Computed values

HfCrRuAl (110) surface (F4̄3m, No. 216), 11.0 Å thick film by MACE-MPA-0 (machine-learned potential) => specific surface energy 1.75 J/m2
Ir₃Co (100) surface (I4/mmm, No. 139), 5.6 Å thick film by r²SCAN => specific surface energy 3.01 J/m2
TiNbVIr (110) surface (F4̄3m, No. 216), 8.7 Å thick film by GGA-PBEsol => electron work function 4.53 eV
LuFe₄Ge₂, (100)-cut slab, ~10 Å thick by GGA-PBEsol => calculated VBM–CBM gap 0.00 eV